First-principles data

With rev-vdW-DF2, we obtain for the transition state for diffusion of O into the Ni/Si-terminated NiSi(111) surface (axes b < a < c, the most weakly bound atom of an adsorbed layer of 5.2 O atoms/nm² (4 per cell), with the others left on the surface, between its most stable site up to 2.15 Å deep and that 2.15 to 4.3 Å deep) (remark: the layer reconstructs the surface, and other reconstructions may be lower) a largest shift in a host atom's position caused by all oxygen atoms in the cell of 1.05 angstrom and a lattice distortion energy of the host per cell, induced by all O atoms together of 2.86 eV.